First-principles data

| compound | space group | system | functional | remark | result |
|---|---|---|---|---|---|
| Ta2ScS4 | Imm2 | - | r2SCAN | - | crystallographic density D_x 6.91 g cm⁻³; signed distance to the hull of all other phases (positive above) 101 meV/atom; cohesive energy 6.01 eV/atom |
| Pd4RbS2 | P4_2/mnm | - | r2SCAN | - | crystallographic density D_x 7.42 g cm⁻³; signed distance to the hull of all other phases (positive above) 126 meV/atom; cohesive energy 3.72 eV/atom; DOS at the Fermi level 0.59 per eV per atom |
| HgCd4S5 | R3m | - | HSE06+D3 | - | formation energy -0.64 eV/atom |
| barytocalcite Ba0.5Ca0.5CO3 | - | - | HSE06 | - | calculated smallest direct gap 6.75 eV; calculated E_g^SOC 6.71 eV |
| CaNb2O4 | Pbcm | - | DD-r2SCANH with spin-orbit coupling | - | E_g^dir − E_g (DD-r2SCANH) 0.23 eV |
| VTaB4 | P6/mmm | (20-23) facet | r2SCAN+rVV10 | - | surface energy γ 2.68 J/m² |
| TaIn31S32 | Cm | - | r2SCAN | the magnetic order is undecided | magnetization M 0.03 μB/atom |
| BaPd2Ga | Pmmn | - | r2SCAN | - | bulk elastic modulus 56 GPa |